Simulation summary

crystal & symmetry & method & remark & energy gain of the best antiparallel spin arrangement over parallel alignment in the random phase approximation [meV per magnetic atom] \\
\hline
In$_2$VSe$_4$ & No. 164 & derived from the RPA on the spins' coupling (on r2SCAN+U's orbitals) & too small to rank the orders & 0.3 \\
Li$_4$Fe$_3$GaO$_8$ & No. 115 & derived from the RPA on the spins' coupling (on r2SCAN+U's orbitals) & - & 146 \\